When tetragonal BaLaTi₂O₅ (P4/mmm) is calculated with r2SCAN+D3(BJ)+SOC, the electronic density of states near the Fermi level (within about 0.4 eV) is 0.351 states/eV per atom.